Computed values

We ran r2SCAN+rVV10 on a surface Ru atom (bonded to 3 H and 9 Ru, and to Al of the adsorbate; 0.1 Å above the adsorbate-free surface's top heavy atom) beside intact adsorbed Al(NMe2)3 on H/Ru(0001) (1 ML, fcc hollow) (coverage 0.99 per nm²) (remark: a bond of the surface opens) and found that its minimum bond distance r_min(Ru–H) is 1.69 Å, its longest Ru-H bond distance is 1.80 Å, its minimum Ru–Ru bond length is 2.67 Å, its largest bond length d(Ru–Ru) is 2.75 Å and its surface–adsorbate Ru–Al bond length is 2.63 Å.